| compound | symmetry | functional | ΔH$_f$ [eV per atom] | measured |
|---|---|---|---|---|
| cubic sodium orthovanadate | I$\bar{4}$3m | r²SCAN | -2.26 | Na3VO4 (phase not stated): formation enthalpy -420.2 kcal/mol (298 K) |